{"formula": "TaW3S7Te", "sg": "P3m1", "case": "Se substituting for S (site 3 of 7), 1 in 28", "xc": "DFT-LDA", "density of states N(E) averaged over approximately EF ± 0.4 eV [states/eV per atom]": 0.215}
{"formula": "Co1 Ge1 Ni2 Pt1 Si1", "sg": "Imm2, #44", "xc": "r2SCAN meta-GGA", "calculated Eg [eV]": 0.0}